When RhPd3Sb2 (space group Ibam) is calculated with DFT (r2SCAN), the Rh 4d electron count per atom (filled states) is 8.5, the DOS-weighted average of E − E_F over occupied Rh 4d states is -2.99 eV, the Pd 4d electron count per atom (filled states) is 9.4, the DOS-weighted average of E − E_F over occupied Pd 4d states is -3.32 eV, the Sb 5s electron count per atom (filled states) is 1.6 and the DOS-weighted average of E − E_F over occupied Sb 5s states is -10.40 eV.
We ran DFT (r2SCAN) on Sc2Pd9Bi (space group P4/mmm) and found that its Bi 6p electron count per atom (filled states) is 2.9 and its DOS-weighted average of E − E_F over occupied Bi 6p states is -4.70 eV.
We ran DFT (r2SCAN) on Ag7Au3Sb (space group P3m1, No. 156) and found that its Ag 4d electron count per atom (filled states) is 9.9, its DOS-weighted average of E − E_F over occupied Ag 4d states is -4.82 eV, its Au 5d electron count per atom (filled states) is 9.8, its DOS-weighted average of E − E_F over occupied Au 5d states is -4.34 eV, its Sb 5s electron count per atom (filled states) is 1.8 and its DOS-weighted average of E − E_F over occupied Sb 5s states is -9.70 eV.
When Cl15IrTh6 (space group Im-3m, No. 229) is calculated with r2SCAN+rVV10, the Cl 3p electron count per atom (filled states) is 5.3 and the DOS-weighted average of E − E_VBM over occupied Cl 3p states is -5.15 eV.
When LiZr2(PO4)3 (space group P21/c) is calculated with DFT (r2SCAN), the Zr 4d electron count per atom (filled states) is 1.7, the DOS-weighted average of E − E_VBM over occupied Zr 4d states is -3.89 eV, the P 3p electron count per atom (filled states) is 1.0, the DOS-weighted average of E − E_VBM over occupied P 3p states is -5.04 eV, the O 2p electron count per atom (filled states) is 5.0 and the DOS-weighted average of E − E_VBM over occupied O 2p states is -2.70 eV.
When N3PSi (space group P2_1, No. 4) is calculated with DFT (r2SCAN), the Si 3p electron count per atom (filled states) is 1.2, the DOS-weighted average of E − E_VBM over occupied Si 3p states is -5.80 eV, the P 3p electron count per atom (filled states) is 1.4, the DOS-weighted average of E − E_VBM over occupied P 3p states is -6.79 eV, the N 2p electron count per atom (filled states) is 4.5 and the DOS-weighted average of E − E_VBM over occupied N 2p states is -4.07 eV.
We ran DFT (r2SCAN) on AuCu5Ga2 (space group I4/mmm, No. 139) and found that its Ga 4p electron count per atom (filled states) is 2.7 and its DOS-weighted average of E − E_F over occupied Ga 4p states is -4.16 eV.
When BaLaCuS3 (space group Pnma) is calculated with r2SCAN+rVV10, the Ba 5p electron count per atom (filled states) is 6.0, the DOS-weighted average of E − E_VBM over occupied Ba 5p states is -12.97 eV, the La 5d electron count per atom (filled states) is 1.9, the La 4f electron count per atom (filled states) is 0.2, the DOS-weighted average of E − E_VBM over occupied La 4f states is -1.88 eV and the Cu 3d electron count per atom (filled states) is 9.7.
When AlC2Ti4Zn (space group P-6m2, No. 187) is calculated with DFT (r2SCAN), the C 2p electron count per atom (filled states) is 3.4 and the DOS-weighted average of E − E_F over occupied C 2p states is -3.37 eV.
When TlPHS3 (space group C2/m) is calculated with DFT (r2SCAN), the Tl 6s electron count per atom (filled states) is 2.0, the DOS-weighted average of E − E_VBM over occupied Tl 6s states is -3.76 eV, the Tl 6p electron count per atom (filled states) is 0.8, the P 3p electron count per atom (filled states) is 2.9, the H 1s electron count per atom (filled states) is 0.6 and the DOS-weighted average of E − E_VBM over occupied H 1s states is -5.88 eV.
When Ag3SnAs7 (space group P21/m) is calculated with DFT (r2SCAN), the As 4s electron count per atom (filled states) is 1.7, the DOS-weighted average of E − E_VBM over occupied As 4s states is -11.15 eV, the As 4p electron count per atom (filled states) is 3.4 and the DOS-weighted average of E − E_VBM over occupied As 4p states is -3.62 eV.
When HMnNiO3 (space group Cmc2_1, No. 36) is calculated with r2SCAN+U, the H 1s electron count per atom (filled states) is 0.3 and the DOS-weighted average of E − E_VBM over occupied H 1s states is -6.98 eV.
When TaW (space group P-1, No. 2) is calculated with DFT (r2SCAN), the Ta 5d electron count per atom (filled states) is 4.0, the DOS-weighted average of E − E_F over occupied Ta 5d states is -2.07 eV, the W 5d electron count per atom (filled states) is 5.0 and the DOS-weighted average of E − E_F over occupied W 5d states is -2.34 eV.
When hexagonal Laves phase Os2Yb is calculated with DFT (r2SCAN), the Yb 5d electron count per atom (filled states) is 2.2, the DOS-weighted average of E − E_F over occupied Yb 5d states is -3.02 eV, the Yb 4f electron count per atom (filled states) is 13.5, the DOS-weighted average of E − E_F over occupied Yb 4f states is -0.78 eV, the Os 5d electron count per atom (filled states) is 6.8 and the DOS-weighted average of E − E_F over occupied Os 5d states is -3.10 eV.
We ran DFT (r2SCAN) on GeNi2Zn (space group P4/mmm, No. 123) and found that its Ge 4p electron count per atom (filled states) is 3.3 and its DOS-weighted average of E − E_F over occupied Ge 4p states is -4.90 eV.
When GdIRh (space group P-3m1, No. 164) is calculated with r2SCAN+rVV10, the Gd 5d electron count per atom (filled states) is 1.9, the DOS-weighted average of E − E_F over occupied Gd 5d states is -2.81 eV, the Gd 4f electron count per atom (filled states) is 7.1, the DOS-weighted average of E − E_F over occupied Gd 4f states is -5.43 eV, the Rh 4d electron count per atom (filled states) is 8.3 and the DOS-weighted average of E − E_F over occupied Rh 4d states is -2.42 eV.
When Ba2La3Si7 (space group P-62m, No. 189) is calculated with DFT (r2SCAN), the Si 3p electron count per atom (filled states) is 3.0 and the DOS-weighted average of E − E_F over occupied Si 3p states is -3.03 eV.
When BaF2SeSr (space group P4mm, No. 99) is calculated with r2SCAN+rVV10, the Ba 5p electron count per atom (filled states) is 6.0, the DOS-weighted average of E − E_VBM over occupied Ba 5p states is -12.16 eV, the Se 4p electron count per atom (filled states) is 5.4, the DOS-weighted average of E − E_VBM over occupied Se 4p states is -0.73 eV, the F 2p electron count per atom (filled states) is 5.8 and the DOS-weighted average of E − E_VBM over occupied F 2p states is -4.90 eV.
We ran DFT (r2SCAN) on MgMnPt2 (space group I4/mmm) and found that its Mn 3d electron count per atom (filled states) is 5.5, its DOS-weighted average of E − E_F over occupied Mn 3d states is -3.34 eV, its Pt 5d electron count per atom (filled states) is 9.3 and its DOS-weighted average of E − E_F over occupied Pt 5d states is -3.53 eV.
We ran DFT (r2SCAN) on AlCu4Ga3Sr2 (space group P-4m2, No. 115) and found that its Al 3p electron count per atom (filled states) is 2.5 and its DOS-weighted average of E − E_F over occupied Al 3p states is -2.62 eV.
When Ag2AsBiRb4 (space group Amm2, No. 38) is calculated with r2SCAN+rVV10, the Rb 4p electron count per atom (filled states) is 6.0, the DOS-weighted average of E − E_VBM over occupied Rb 4p states is -11.99 eV, the Ag 4d electron count per atom (filled states) is 9.9, the DOS-weighted average of E − E_VBM over occupied Ag 4d states is -3.87 eV, the Bi 6s electron count per atom (filled states) is 1.8 and the DOS-weighted average of E − E_VBM over occupied Bi 6s states is -9.65 eV.
We ran r2SCAN+U on CaTi4O8 (space group C2/m) and found that its Ti 3d electron count per atom (filled states) is 2.0, its DOS-weighted average of E − E_VBM over occupied Ti 3d states is -4.87 eV, its O 2p electron count per atom (filled states) is 5.0 and its DOS-weighted average of E − E_VBM over occupied O 2p states is -5.04 eV.
We ran DFT (r2SCAN) on SbTaV2 (space group Ama2, No. 40) and found that its Ta 5d electron count per atom (filled states) is 4.3, its DOS-weighted average of E − E_F over occupied Ta 5d states is -2.20 eV, its V 3d electron count per atom (filled states) is 4.1, its DOS-weighted average of E − E_F over occupied V 3d states is -1.45 eV, its Sb 5s electron count per atom (filled states) is 1.4 and its DOS-weighted average of E − E_F over occupied Sb 5s states is -10.98 eV.
When AsRh2SnSr (space group P4/nmm, No. 129) is calculated with DFT (r2SCAN), the Rh 4d electron count per atom (filled states) is 8.5, the DOS-weighted average of E − E_F over occupied Rh 4d states is -2.59 eV, the Sn 5s electron count per atom (filled states) is 1.4, the DOS-weighted average of E − E_F over occupied Sn 5s states is -7.92 eV, the Sn 5p electron count per atom (filled states) is 2.8 and the DOS-weighted average of E − E_F over occupied Sn 5p states is -3.38 eV.
When RbS5Sr2U (space group Immm, No. 71) is calculated with r2SCAN+rVV10, the Rb 4p electron count per atom (filled states) is 6.0, the DOS-weighted average of E − E_VBM over occupied Rb 4p states is -10.56 eV, the U 6d electron count per atom (filled states) is 2.8, the U 5f electron count per atom (filled states) is 2.9, the DOS-weighted average of E − E_VBM over occupied U 5f states is -0.99 eV and the S 3p electron count per atom (filled states) is 4.9.
When Cl16Hg3Tl10 (space group I4/m, No. 87) is calculated with r2SCAN+rVV10, the Tl 6s electron count per atom (filled states) is 1.9, the DOS-weighted average of E − E_VBM over occupied Tl 6s states is -2.99 eV, the Tl 6p electron count per atom (filled states) is 0.8, the Hg 5d electron count per atom (filled states) is 9.9, the DOS-weighted average of E − E_VBM over occupied Hg 5d states is -5.78 eV and the Cl 3p electron count per atom (filled states) is 5.5.
When Pd6SnB2 (space group C2/m) is calculated with DFT (r2SCAN), the B 2p electron count per atom (filled states) is 2.3 and the DOS-weighted average of E − E_F over occupied B 2p states is -5.03 eV.
We ran r2SCAN+rVV10 on Pd5RhTe12 (space group C2/m, No. 12) and found that its Te 5p electron count per atom (filled states) is 4.1 and its DOS-weighted average of E − E_F over occupied Te 5p states is -3.28 eV.
When Ca2Pt4Sn3Zn (space group P-4m2, No. 115) is calculated with DFT (r2SCAN), the Pt 5d electron count per atom (filled states) is 9.2, the DOS-weighted average of E − E_F over occupied Pt 5d states is -3.49 eV, the Zn 3d electron count per atom (filled states) is 10, the DOS-weighted average of E − E_F over occupied Zn 3d states is -7.32 eV, the Sn 5s electron count per atom (filled states) is 1.5 and the DOS-weighted average of E − E_F over occupied Sn 5s states is -8.02 eV.
We ran DFT (r2SCAN) on CaHfRh2 (space group P4/mmm, No. 123) and found that its Hf 5d electron count per atom (filled states) is 2.8, its DOS-weighted average of E − E_F over occupied Hf 5d states is -3.09 eV, its Rh 4d electron count per atom (filled states) is 8.5 and its DOS-weighted average of E − E_F over occupied Rh 4d states is -2.60 eV.
When Cr2K2MnSe6 (space group C2/m, No. 12) is calculated with r2SCAN+rVV10, the Se 4p electron count per atom (filled states) is 4.7 and the DOS-weighted average of E − E_VBM over occupied Se 4p states is -2.77 eV.
We ran r2SCAN+U on B7Cr3FO13 (space group F-43c, No. 219) and found that its F 2p electron count per atom (filled states) is 5.8 and its DOS-weighted average of E − E_VBM over occupied F 2p states is -1.97 eV.